First-principles data

Crystal & Case & Functional & Remark & Energy barrier for polarization reversal [meV per formula unit] \\
\hline
wz-GaN with a cation-site Y concentration of 33.3% & (0001) film, εxx = εyy = +2%, single SQS cell (Ga32Y16N48), lowest unconstrained switching pathway found, 48 f.u. switched & HSE06 on r²SCAN+rVV10 geometries & not checked against measurements & 45.1 \\